Calculated properties

We ran DFT-LDA on HfZr2WF12 (#166) and found that its volume is 16.4 Å³ per atom.
We ran DFT (PBEsol) on W2In2PC (Amm2) and found that its volume is 16.6 Å³ per atom.